Simulation summary

crystal	space group	theory	remark	result
Bi7Te	P-3m1	r2SCAN+rVV10	-	ratio of the two largest principal plasma energies (smaller/larger) 1; solar absorptivity of a planar surface 29 %; T_vis (daylight, 10 nm thick film) 9 %; −ε_1/ε_2 at 633 nm 0.25; reflectance (633 nm) 73 %; reflectance contrast between polarisations at 633 nm 4 points
Ta4Ag7Al29	P4/mmm, No. 123	r²SCAN	-	ratio of the two largest principal plasma energies (smaller/larger) 1; solar absorptivity of a planar surface 23 %; T_vis (daylight, 10 nm thick film) 17 %; −ε_1/ε_2 at 633 nm 0.88; reflectance (633 nm) 75 %; reflectance contrast between polarisations at 633 nm 1 points
Pd5Cu5B2	F-43m, No. 216	r²SCAN	-	ratio of the two largest principal plasma energies (smaller/larger) 1; solar absorptivity of a planar surface 36 %; T_vis (daylight, 10 nm thick film) 24 %; −ε_1/ε_2 at 532 nm 0.33; reflectance (532 nm) 58 %; reflectance contrast between polarisations at 532 nm 0 points
NaLiAu4	F-43m, No. 216	r²SCAN	-	ratio of the two largest principal plasma energies (smaller/larger) 1; solar absorptivity of a planar surface 31 %; T_vis (daylight, 10 nm thick film) 46 %; −ε_1/ε_2 at 633 nm 1.74; reflectance (633 nm) 76 %; reflectance contrast between polarisations at 633 nm 0 points
Lu2PtTe	R-3m	r²SCAN	-	ratio of the two largest principal plasma energies (smaller/larger) 0.85; solar absorptivity of a planar surface 55 %; T_vis (daylight, 10 nm thick film) 59 %; −ε_1/ε_2 at 532 nm 0.00; reflectance (532 nm) 25 %; reflectance contrast between polarisations at 532 nm 1 points
PbBi4Sb4Se	I4	r2SCAN+rVV10	only rough, in a semimetal	ratio of the two largest principal plasma energies (smaller/larger) 1
W4N8H7	R3m, No. 160	r²SCAN	-	ratio of the two largest principal plasma energies (smaller/larger) 1; solar absorptivity of a planar surface 75 %; T_vis (daylight, 10 nm thick film) 62 %; −ε_1/ε_2 at 633 nm 0.00; reflectance (633 nm) 25 %; reflectance contrast between polarisations at 633 nm 11 points
Rh2Ir	I41/amd, No. 141	r²SCAN	-	ratio of the two largest principal plasma energies (smaller/larger) 1; solar absorptivity of a planar surface 17 %; T_vis (daylight, 10 nm thick film) 9 %; −ε_1/ε_2 at 633 nm 0.94; reflectance (633 nm) 80 %; reflectance contrast between polarisations at 633 nm 0 points
TaSe2	C2/m	r²SCAN	-	ratio of the two largest principal plasma energies (smaller/larger) 0.48; solar absorptivity of a planar surface 57 %; T_vis (daylight, 10 nm thick film) 45 %; −ε_1/ε_2 at 633 nm 0.00; reflectance (633 nm) 45 %; reflectance contrast between polarisations at 633 nm 30 points
OsIr2Al2Ge5	I4/mmm, No. 139	r²SCAN	-	ratio of the two largest principal plasma energies (smaller/larger) 0.78; solar absorptivity of a planar surface 50 %; T_vis (daylight, 10 nm thick film) 37 %; −ε_1/ε_2 at 633 nm 0.00; reflectance (633 nm) 43 %; reflectance contrast between polarisations at 633 nm 4 points
Ag3In8Ga	P422, No. 89	r²SCAN	-	ratio of the two largest principal plasma energies (smaller/larger) 1; solar absorptivity of a planar surface 14 %; T_vis (daylight, 10 nm thick film) 16 %; −ε_1/ε_2 at 633 nm 1.80; reflectance (633 nm) 86 %; reflectance contrast between polarisations at 633 nm 1 points
Th2CBr2	R-3m, No. 166	r2SCAN+rVV10	-	ratio of the two largest principal plasma energies (smaller/larger) 1; solar absorptivity of a planar surface 60 %; T_vis (daylight, 10 nm thick film) 58 %; −ε_1/ε_2 at 633 nm 0.00; reflectance (633 nm) 33 %; reflectance contrast between polarisations at 633 nm 4 points
ScW2C3	P63/mmc, No. 194	r²SCAN	-	ratio of the two largest principal plasma energies (smaller/larger) 1; solar absorptivity of a planar surface 57 %; T_vis (daylight, 10 nm thick film) 45 %; −ε_1/ε_2 at 633 nm 0.00; reflectance (633 nm) 31 %; reflectance contrast between polarisations at 633 nm 1 points
InSn4Sb7	P21/m, No. 11	r2SCAN+rVV10	-	ratio of the two largest principal plasma energies (smaller/larger) 0.96; solar absorptivity of a planar surface 16 %; T_vis (daylight, 10 nm thick film) 14 %; −ε_1/ε_2 at 633 nm 1.49; reflectance (633 nm) 84 %; reflectance contrast between polarisations at 633 nm 2 points
Sr4Ta3VO12	C2/m, No. 12	r²SCAN	-	ratio of the two largest principal plasma energies (smaller/larger) 0.90; solar absorptivity of a planar surface 73 %; T_vis (daylight, 200 nm thick film) 8 %; −ε_1/ε_2 at 555 nm 0.00; reflectance (555 nm) 9 %; reflectance contrast between polarisations at 555 nm 7 points
SrY3Te4	P63mc, No. 186	r²SCAN	-	ratio of the two largest principal plasma energies (smaller/larger) 1; solar absorptivity of a planar surface 55 %; T_vis (daylight, 200 nm thick film) 4 %; −ε_1/ε_2 at 555 nm 0.00; reflectance (555 nm) 13 %; reflectance contrast between polarisations at 555 nm 15 points